First-principles data

| formula | symmetry | method | result |
|---|---|---|---|
| Ag4Au9(110) | Fm-3m | r2SCAN | E_vac − EF 4.8 eV |
| zinc sulfate (ZnSO4) | Cmcm | HSE06 | computed bandgap energy 5.8 eV |
| SrBiAlTiO6 | R3 | r2SCAN | ρ_calc 6.62 g/cm^3; cohesive energy (E_coh) 5.79 eV/atom |
| Sc4ZrN5 | P6_3/mmc | r2SCAN | ρ_calc 4.92 g/cm^3; ΔE vs. competing phases 47 meV/atom; cohesive energy (E_coh) 6.70 eV/atom; N(EF) 0.04 per eV per atom |